Computed values

compound & symmetry & case & theory & result & experimental value \\
\hline
HgP$_{2}$ & P6$_{3}$/mmc & - & optB86b-vdW & energy of formation 0.02 eV/atom & - \\
C-type yttrium oxide & - & - & r2SCAN meta-GGA & net moment 0.00 μB/atom & - \\
Sc$_{2}$Pd$_{5}$Ag & Pbam & - & r2SCAN meta-GGA & width of the hyperbolic range of photon energy 0.00 eV; chroma C* 6; lightness L* 82; redness a* -2; yellowness b* -6; least plasma energy over polarisations 4.08 eV & - \\
Mg$_{2}$ZnTe$_{3}$ & Cc & - & r2SCAN's bands fitted to HSE06's (with spin-orbit coupling) & band gap of the bands used, in HSE06 with spin-orbit coupling 2.64 eV & - \\
pyrite-type CdS2 & Pa-3 & temperature: 900, bands: hse06, carriers: electrons, doping: 19 & AMSET (r2SCAN's bands fitted to HSE06's, with spin-orbit coupling) & share of polar phonons in the pure crystal's scattering of electrons at 900 K 95 %; rate at which polar phonons scatter electrons in the pure crystal at 900 K 402.6 per ps; conductivity with 10¹⁹ electrons per cm³ at 900 K by AMSET 12 S/cm; Seebeck coefficient with 10¹⁹ electrons per cm³ at 900 K by AMSET -543 μV/K & - \\
Ta$_{2}$AuAl$_{3}$ & P6$_{3}$/mmc & - & r2SCAN meta-GGA & bulk modulus 179 GPa & - \\
Cu$_{4}$Au$_{3}$Al & Immm & - & r2SCAN, from the optical spectrum & plasma energy of the free electrons 6.54 eV & - \\
NaPrPb & P6$_{3}$/mmc & - & r2SCAN meta-GGA & energy of formation -0.59 eV/atom & - \\
ordered In$_{0.125}$Al$_{0.875}$As & F$\bar{4}$3m & - & r2SCAN+rVV10 & volume 23.3 Å³/atom & - \\
LaEr2Si4 & Immm & - & r2SCAN meta-GGA & density 6.59 g/cm³; energy above competing phases -9 meV/atom; states at Fermi level 0.35 per eV per atom & - \\
nickel carbide & R$\bar{3}$c & - & r2SCAN meta-GGA & energy of formation 0.08 eV/atom & Ni3C (hexagonal, R-3c): formation enthalpy = 36 kJ/mol (298 K) \\
ordered Cs$_{2}$K$_{0.5}$Li$_{0.5}$GaF$_{6}$ & R$\bar{3}$m & - & an independent-particle absorption spectrum (r2SCAN, shifted to HSE06's gap) & computed height of the onset of absorption above the band gap 0.31 eV; birefringence at 589 nm 0.001; refractive index at 589 nm 1.49 & - \\
MnVO$_{4}$ & Cmcm & - & r2SCAN meta-GGA & volume 11.6 Å³/atom & - \\
Nb$_{4}$NiGe (111) & I422 & NSP calculation & r2SCAN meta-GGA & surface energy 2.47 J/m2 & - \\
ScAlB$_{3}$ & Cmcm & - & Meep, on r2SCAN & wire-grid extinction ratio at 365 nm 30.3 dB; wire-grid transmittance at 365 nm 65 % & - \\
Sr4Hf3TiO12 & P-1 & - & PBE0 & volume 13.2 Å³/atom & - \\
Cu$_{2}$SiS$_{3}$ & Cc & - & a learned potential, at 300 K with vibrations, on a structure that the potential relaxed and DFT didn't & volume at 300 K with vibrations by a learned potential 17.68 Å³ per atom & - \\
Zr$_{6}$ReBi$_{2}$ & P$\bar{6}$2m & - & DFT (PBEsol) & energy of formation -0.34 eV/atom & - \\
Pt$_{2}$AuZn$_{4}$ & R$\bar{3}$m & - & r2SCAN meta-GGA & spin polarisation of the current, negative for the minority spin 0.00 %; lowest plasma frequency of any direction 5.79 eV; highest plasma frequency of any direction 6.88 eV; resistivity times mean free path 10.8 10⁻¹⁶ Ω m²; resistivity times mean free path, along the best axis 9.9 10⁻¹⁶ Ω m²; resistivity times mean free path, along the worst axis 13.0 10⁻¹⁶ Ω m² & - \\
Ag$_{2}$CdSiS$_{4}$ (110) & Pc & - & r2SCAN+rVV10 & surface energy 0.43 J/m2 & - \\
Y$_{4}$ZnS$_{2}$ & Cmcm & - & r2SCAN meta-GGA & resistivity at 300 K of a square wire 8 nm wide in r2SCAN 73.7 μΩ cm & - \\
Fe$_{8}$Ga$_{2}$Si (51$\bar{1}$) & C2/m & - & r2SCAN meta-GGA & surface energy 1.88 J/m2 & - \\
Ca$_{3}$AsP$_{2}$ & P$\bar{6}$2m & - & r2SCAN+rVV10 & density 2.89 g/cm³; energy above competing phases 10 meV/atom; cohesive energy 4.08 eV/atom & - \\
In3AlO6 & R-3 & - & full matrix elements in PBEsol, on HSE06's bands & hole mobility from full matrix elements 3 cm²/(V s) & - \\
BiScS$_{3}$ & Pnma & temperature: 300 & Boltzmann equation in r2SCAN+rVV10 & mean lattice thermal conductivity at 300 K by the Boltzmann equation in r2SCAN 2.85 W/(m K); lattice thermal conductivity in its worst direction at 300 K by the Boltzmann equation in r2SCAN 1.33 W/(m K); ratio of the best direction's lattice thermal conductivity to the worst's at 300 K by the Boltzmann equation in r2SCAN 4.20; mean width of the phonons, as a share of their frequency, at 300 K by the Boltzmann equation in r2SCAN 1.92 %; share of the lattice thermal conductivity that is tunnelling between modes at 300 K by the Boltzmann equation in r2SCAN 7.23 % & - \\
Mn$_{3}$Ge$_{2}$ & R$\bar{3}$m & - & r2SCAN meta-GGA & volume 15.1 Å³/atom & - \\
AgSn2Se3 & Immm & - & Ziman's formula (on r2SCAN's electron-phonon coupling, with PBEsol's spin-orbit correction) & rise of the phonon-limited resistivity with temperature at 300 K in r2SCAN, with any correction for spin-orbit coupling 0.343 % per K & - \\
Cu2GaAlS4 & I-4 & - & r2SCAN meta-GGA & volume 18.4 Å³/atom & - \\
silver antimony telluride & R$\bar{3}$m & - & r2SCAN+rVV10 & spin polarisation of the current, negative for the minority spin 0.00 %; root-mean-square Fermi velocity 5.63 10⁵ m/s; lowest plasma frequency of any direction 2.78 eV; resistivity times mean free path 38.1 10⁻¹⁶ Ω m²; resistivity times mean free path, along the best axis 38.0 10⁻¹⁶ Ω m²; resistivity times mean free path, along the worst axis 38.3 10⁻¹⁶ Ω m² & - \\
Ag$_{2}$MgGeTe$_{4}$ & I$\bar{4}$ & - & MPB, on r2SCAN with the gap of HSE06 & shortest wavelength at which a waveguide's dispersion is anomalous 1436 nm & - \\
Sr3Ir & Pnma & - & rev-vdW-DF2 & density 5.52 g/cm³; energy above competing phases 4 meV/atom; states at Fermi level 0.57 per eV per atom & - \\
F6 K3 Tb1(001) surface & #14 & - & r2SCAN meta-GGA & surface energy 0.36 J/m2 & - \\